Simulation summary

formula, space group, system, method, surface energy σ [J/m^2]
monoclinic LiAlH4, P2/c, (11-1) surface plane, r²SCAN, 0.34
Fe2GeO5, Ima2, (100) surface, r²SCAN, 0.95
BeInAlSiN4, Pc, (010) surface, r²SCAN, 1.74
rhombohedral Hf2Mn3Al, R-3m, (0001) surface plane, r²SCAN, 2.39
hexagonal Ti2Mn2GaC3, P6_3/mmc, (10-12) surface plane, r²SCAN, 1.99
rhombohedral Pb2Sb2Te3, R-3m, (01-18) surface plane, r2SCAN+rVV10, 0.32
rhombohedral Bi3HfIr4O14, R-3m, (21-31) surface plane, r²SCAN, 1.27
tetragonal Ca8FeBi3ON2, P4/mmm, (001) surface plane, r2SCAN+rVV10, 0.80
hexagonal Ca3Ni5, P6_3/mmc, (10-10) surface plane, r²SCAN, 1.08
cubic Cs6MgSn8, Pa-3, (210) surface plane, r²SCAN, 0.22
hexagonal Mn6InSb, P-6m2, (21-30) surface plane, r²SCAN, 1.02
orthorhombic FeNi2, Immm, (101) surface plane, r²SCAN, 2.19
trigonal ZnInSnSb3, P3m1, (01-12) surface plane, r²SCAN, 0.44
orthorhombic V2P, Amm2, (171) surface plane, r²SCAN, 1.93
HfN, R-3m, (01-15) surface, PBEsol, 2.06
orthorhombic Nb4As3, Cmcm, (010) surface plane, r²SCAN, 1.35